According to PBEsol, ScNi5 in P6/mmm has a formation enthalpy of -0.29 eV atom⁻¹.
According to rVV10, a sheet of VSnSSe3 in Pm (1 layer) has a formation enthalpy of -0.37 eV atom⁻¹.
According to HSE06, Sc4Ru3Si in P4/mmm (remark: doubtful: it includes the strain energy of another functional's geometry) has a formation enthalpy of -0.77 eV atom⁻¹.
According to HSE06, MgSc2Fe in P4/mmm (remark: doubtful: it includes the strain energy of another functional's geometry) has a formation enthalpy of 0.04 eV atom⁻¹.
At the PET-MAD-S 1.6 (machine-learned potential) level, Rh2AgGa2 in P4/mbm shows a formation enthalpy of -0.52 eV atom⁻¹.
At the PET-MAD-S 1.6 (machine-learned potential) level, ordered CdSe0.5Te0.5 in P4/nmm shows a formation enthalpy of -0.52 eV atom⁻¹.
In experiments on CaMoO4 (I41/a), the formation enthalpy is -1546 kJ/mol (tetragonal, 298 K). At the revTPSS level, scheelite-type CaMoO4 in I4_1/a (remark: doubtful: it includes the strain energy of another functional's geometry) shows a formation enthalpy of -2.48 eV atom⁻¹.
According to r2SCAN, MnRuBi2P2 in Pm has a formation enthalpy of -0.14 eV atom⁻¹.
According to r2SCAN+SOC, Y4SiSe3 in I4/mmm (remark: doubtful: it includes the strain energy of another functional's geometry) has a formation enthalpy of -1.85 eV atom⁻¹.
According to r2SCAN, HfNb2Ga2 in P4/mbm has a formation enthalpy of -0.48 eV atom⁻¹.
According to TPSS, Ag3AlGa2S6 in P31m has a formation enthalpy of -0.49 eV atom⁻¹.
According to PET-MAD-S 1.6 (machine-learned potential), TiTa2Ru4Al in P4/mmm has a formation enthalpy of -0.68 eV atom⁻¹.